DFT results

Q: What does HSE06 give for Cu2SiSe3 (Cc)?
A: The calculated direct band gap is 1.51 eV, the density is 5.15 g/cm³ and the energy above the convex hull of competing phases is -23 meV per atom.
Experimentally, Cu2SiSe3 (Cc) has a density of 5.237 g/cm³ (β, monoclinic, X-ray density).

Task: estimate the HSE06 result for monoclinic AlISe (P2$_1$/m, no. 11).
Answer: calculated direct band gap 2.56 eV

Q: What does r2SCAN+U give for NiPtO3 (Cmmm)?
A: The calculated direct band gap is 1.63 eV.

Task: estimate the HSE06 result for monoclinic AsFeNiO$_5$ (C2/c, no. 15).
Answer: calculated direct band gap 3.16 eV and density 4.77 g/cm³

Task: estimate the HSE06 result for Na2Se (P4/nmm).
Answer: calculated direct band gap 2.64 eV

Task: estimate the r2SCANh result for orthorhombic sodium aluminum phosphide Na$_3$AlP$_2$ (Ibam, no. 72).
Answer: calculated direct band gap 2.62 eV, density 1.96 g/cm³ and energy above the convex hull of competing phases -69 meV per atom
Experiment gives it a density of 1.94 g/cm³ (orthorhombic, calculated from X-ray cell).

Q: What does HSE06 give for rhombohedral lutetium silver selenide LuAgSe$_2$ (R-3m, no. 166)?
A: The calculated direct band gap is 3.14 eV.

Q: What does HSE06 give for CsTbCdSe3 (Cmcm) (remark: 4f levels left out)?
A: The calculated direct band gap is 3.09 eV.
In experiments on it, the band gap is 2.6 eV (single crystal, (001) face).